Crystal, System, Theory, Remark, Electron barrier height for polarization directed away from the interface [eV], Electron SBH at the interface on the head side of the polarization vector [eV], Hole injection barrier at the electrode from which the polarization points away [eV], Depth of the valence-band maximum below the electrode Fermi level (P toward the interface) [eV]
a shorted capacitor of tetragonal (P4mm) KNbO3 (001) between Ru-ended RuAl(001) electrodes, "16 cation planes thick, ending in NbO2 below and KO above, CsCl-type RuAl strained to fit the film, abrupt single-domain model, polarized toward the top interface", PBEsol on r2SCAN+rVV10 geometries, "the same calculation in HSE06 missed its lab check; the electrode is strained by up to 5.8%; sensitive to the k-mesh; carriers spilled into the film in r2SCAN+rVV10, so barriers and fields reflect a pinned band edge, not the interface", 0.34, -0.31, 1.21, 1.86